Calculated properties

According to PBEsol, neodymium-doped ZrO2, antipolar orthorhombic phase (Pbca), 6.25% of cation sites doped, 1.56% of oxygen sites vacant as compensation (epitaxially strained to the (001) plane of the polar phase at -2% biaxial strain, in its own lowest-energy orientation, single Zr30Nd2O63 SQS) (remark: not checked against measurements) has a shortest edge length of the pseudo-cubic unit cell of 4.972 Å, a second-longest pseudocubic lattice parameter of 5.173 Å and a longest pseudocubic lattice constant of 5.281 Å.
According to r2SCAN, barium-doped Hf0.5Zr0.5O2 in the polar Pca2_1 phase, Ba on 6.25% of cation sites with compensating V_O on 3.12% of O sites (epitaxially strained to the (111) plane of the polar phase at 0% biaxial strain, in its own lowest-energy orientation, single Hf15Zr15Ba2O62 SQS) (remark: not checked against measurements) has a shortest edge length of the pseudo-cubic unit cell of 5.051 Å, a second-longest pseudocubic lattice parameter of 5.137 Å and a longest pseudocubic lattice constant of 5.312 Å.
At the r2SCAN level, (Mg,Nb)-codoped HfO2 in the non-polar Pbcn phase, with Mg on 6.25% and Nb on 12.5% of cation sites (0 GPa, Hf26Nb4Mg2O64 quasirandom supercell, single configuration) (remark: not checked against measurements) shows a shortest edge length of the pseudo-cubic unit cell of 4.877 Å, a second-longest pseudocubic lattice parameter of 5.196 Å and a longest pseudocubic lattice constant of 5.724 Å.
According to PBEsol, polar orthorhombic (Pca21) ZrO2 with Ba on 6.25% of the cation sites and compensating vacancies on 3.12% of the O sites (clamped to the polar phase's (001) plane at 0% biaxial strain, in its own lowest orientation, one quasi-random Zr30Ba2O62 cell) (remark: not checked against measurements) has a shortest edge length of the pseudo-cubic unit cell of 5.049 Å, a second-longest pseudocubic lattice parameter of 5.131 Å and a longest pseudocubic lattice constant of 5.299 Å.